| compound | symmetry | case | functional | remark | specific surface energy [J m-2] |
|---|---|---|---|---|---|
| (211) PdSi$_{64}$ surface | P$\bar{4}$3m | - | DFT (r2SCAN) | may be polar | 1.53 |
| (0001) Ba$_2$PBr surface | R$\bar{3}$m | - | r2SCAN+rVV10 | may be polar | 0.82 |
| MgRh2Sb | Fm-3m | (110) surface | r2SCAN+rVV10 | - | 1.02 |
| (221) Y$_8$C$_3$O$_2$ surface | C2/m | - | DFT (r2SCAN) | - | 0.98 |
| HgIBr | Cmc21 | (113) surface | r2SCAN+rVV10 | - | 0.16 |
| (10$\bar{1}$2) Sc$_2$MnNi$_3$ surface | P6$_3$/mmc | - | DFT (r2SCAN) | - | 1.85 |
| (20$\bar{2}$1) MnAl$_3$ surface | P$\bar{6}$m2 | - | DFT (r2SCAN) | - | 1.34 |
| (021) Ti$_5$Ir surface | Cmmm | - | DFT (r2SCAN) | - | 2.05 |
| (001) RbNd$_2$CuS$_4$ surface | Cmcm | - | r2SCAN+rVV10 | - | 0.63 |
| (111) Hf$_8$ON$_2$ surface | C2/m | - | r2SCAN+rVV10 | - | 2.46 |
| (121) TlAg$_{15}$Ga$_{16}$Se$_{24}$S$_8$ surface | P1 | - | DFT (r2SCAN) | perhaps lowered by a distortion | 0.46 |
| (213) Ta$_5$GeSi$_2$ surface | I4/mcm | - | DFT (r2SCAN) | - | 2.38 |
| (001) Mg$_8$Hg$_3$RhS$_{12}$ surface | P1 | alternative termination | DFT (r2SCAN) | - | 0.56 |
| (211) Zr$_4$Ni$_2$N surface | Fd$\bar{3}$m | spin-unpolarized | DFT (r2SCAN) | - | 2.10 |
| Zr5RuSb2 | I4/mcm | (210) surface | DFT (r2SCAN) | - | 1.41 |
| (331) D03 triiron aluminide surface | - | - | DFT (r2SCAN) | - | 2.29 |
| (013) Sr$_5$Rh$_{14}$B$_{10}$ surface | Fmmm | - | DFT (r2SCAN) | - | 1.68 |
| (21$\bar{3}$0) Hf$_6$OsBi$_2$ surface | P$\bar{6}$2m | - | DFT (r2SCAN) | - | 1.39 |
| (012) TaRu$_2$ surface | Pnma | - | DFT (r2SCAN) | - | 2.93 |
| (10$\bar{1}$2) LiSnN surface | P6$_3$mc | - | r2SCAN+rVV10 | may be polar | 0.79 |
| (11$\bar{2}$0) Mo$_2$Zn$_9$Ga$_3$ surface | P$\bar{3}$m1 | - | DFT (r2SCAN) | - | 1.46 |
| (110) B2 ZrRh surface | - | - | DFT (r2SCAN) | - | 1.47 |
| K2Ca(SeO3)2 | R-3m | (10-11) surface | r2SCAN+rVV10 | - | 0.41 |
| (310) Ta$_5$Ni surface | C2/m | spin-unpolarized | DFT (r2SCAN) | - | 2.55 |